Simulation summary

TaAl12Sr7O24Se2 [P1, triclinic] by r²SCAN → formation energy per atom -3.1 eV/atom
HgSbP [P3m1, trigonal] by r²SCAN+rVV10 → formation energy per atom 0.1 eV/atom
Fe4Zr4Si7 [I4/mmm, tetragonal] by r²SCAN → formation energy per atom -0.7 eV/atom
MoV3O6 [R3, rhombohedral] by HSE06 → formation energy per atom -2.5 eV/atom
Ni3O8 [R-3, rhombohedral] by r²SCAN → formation energy per atom -0.6 eV/atom
Pt2CoCr [P4/mmm, tetragonal] by r²SCAN → formation energy per atom -0.3 eV/atom
CuSr2F6 [Cmce, orthorhombic] by r²SCAN+rVV10 → formation energy per atom -3.5 eV/atom
Lu2GeTe [I41/amd] by r²SCAN+rVV10 → formation energy per atom -1.2 eV/atom
aluminum sulfide [Cc, monoclinic] by r²SCAN → formation energy per atom -1.2 eV/atom; vs measured: Al2S3 (P61): formation enthalpy = -172.9 kcal/mol (298 K, combustion microbomb calorimetry)
KCdP [P4/nmm] by r²SCAN → formation energy per atom -0.5 eV/atom
Ti32C24N8Cl [Cm], no spin by r²SCAN → formation energy per atom -1.2 eV/atom
Zn3Co [P6_3/mmc, hexagonal], non-spin-polarized by r²SCAN → formation energy per atom 0.0 eV/atom